| compound | system | method | remark | segregation energy from a substitutional site in bulk W (negative if bound) (most stable site) [eV] |
|---|---|---|---|---|
| ruthenium at the [1-10] tilt Σ3 (111) symmetric coincidence-site-lattice grain boundary in BCC W | one solute atom per 0.70 nm² | PBEsol | the same calculation in r2SCAN missed its lab check | -1.47 |